Computed values

Within r2SCAN on HSE06 geometries, a nitrogen vacancy next to a beryllium-on-aluminum substitution in AlN (charge -1, spin 1/2, about Cs symmetry, nucleus: N with 4 Al at 1.88 to 1.90 Å, 1.9 Å from the atom with the most spin) is found to have a ¹⁴N nuclear quadrupole coupling constant of 0.13 MHz and an integrated spin magnetization in the atom's Voronoi volume of 0.036 electrons.